DFT results

We ran r2SCAN on HSE06 geometries on the point defect Sb$_{N}$ in β-trisilicon tetranitride (charge +1, spin 1/2, on the N site with 3 Si at a mean 1.74 Å, about Cs symmetry, nucleus: N with 3 Si at 1.68 to 1.73 Å, 3.57 Å from the atom with the most spin) (remark: this charge is never the stable one; in a test radical the isotropic part was over 25% off the all-electron value) and found that its isotropic ¹⁴N hyperfine coupling a is 9.83 MHz and its axial ¹⁴N hyperfine coupling b (A∥ = a + 2b) is 1.12 MHz.